Simulation summary

We ran hybrid DFT (HSE06) on SrTaNO2 (No. 46) and found that its unit-cell edge length a is 5.710 Å, its unit-cell parameter b is 5.737 Å, its cell length c is 7.970 Å, its density ρ is 8.003 g/cc, its ⟨dNN⟩ is 2.123 Å and its smallest first-neighbour distance of strontium is 2.599 Å. We ran SevenNet-l3i5 (machine-learned potential) on Zn5CdB2P2O14 (P1) and found that its cell volume per atom is 12 Å3/atom. When ordered Hg0.25Zn0.75Se (No. 115) is calculated with DFT (r2SCAN) (remark: without LO-TO splitting), the top zone-centre optical mode is 228 1/cm. We ran r²SCAN+D3(BJ) on C7H7FO4 (No. 2) and found that its cell volume per atom is 9 Å3/atom.